KCuSc2S4 (space group Cmcm) by r²SCAN (remark: the crystal is unstable) -> energy to give off solid S 0.81 eV per S atom
rhombohedral KInS$_{2}$ (space group R$\bar{3}$m, no. 166) by r²SCAN+rVV10 (remark: the crystal is unstable) -> energy to give off solid S 1.64 eV per S atom
monoclinic NaInS$_{2}$ (space group Cm, no. 8) by r²SCAN+rVV10 (remark: the crystal is unstable) -> energy to give off solid S 1.53 eV per S atom
Rb2LiVS4 (space group Fddd) by r²SCAN+rVV10 -> energy to give off solid S 0.66 eV per S atom, mass that the first step gives off as S 3.6 %